Computed values

We ran r2SCAN ΔSCF on r2SCAN+rVV10 geometries on a surface Ti atom (bonded to 5 O, and to Cl of the adsorbate; 1.5 Å below the adsorbate-free surface's top heavy atom) beside the adsorbed product of the step O-H* + TiCl4 → O-TiCl3* + HCl on hydroxyl-covered anatase TiO2(001) with a terminal OH density of 4.7 × 10¹⁴ cm⁻² (coverage 0.78 per nm²) (remark: its lab check passed, but had no case like this; the real surface's full reconstruction is left out; the product may have lower forms; less sure, as electrons probably drifted into a level that the hole pulls down; less sure for a transition metal in a compound) and found that its titanium 2p3/2 core-electron binding energy shift (ΔCEBE) from the same level in the substrate is 0.03 eV and its final-state relaxation term in BE(Ti 2p3/2) − BE(substrate Ti 2p3/2) is -0.01 eV.